First-principles data

| Formula | Case | Theory | Remark | ¹³⁹La isotropic hyperfine coupling constant [MHz] | Anisotropic ¹³⁹La hyperfine coupling constant b (A∥ = a + 2b) [MHz] |
|---|---|---|---|---|---|
| A-type La2O3 | Ni_La defect, charge +1, spin 2, about Cs symmetry, nucleus: La with 7 O at 2.32 to 2.68 Å, 5.97 Å from the atom with the most spin | DD-PBE0 on HSE06 geometries | hardly checked against measurements for such a metal; a lower, rearranged state exists; the isotropic part lacks core polarization | -0.75 | 7.01 |